Simulation summary

When beta-Cu2BaS2 is calculated with vdW-DF-cx, the wavenumber of the lowest-lying optical phonon at the Brillouin zone centre (negative if imaginary) is 84.20 cm^-1.